Computed values

- tetragonal MnRhAsO (P4/nmm), Cl dopant on an O site, 1 in 8: PBEsol substitution energy 2.60 eV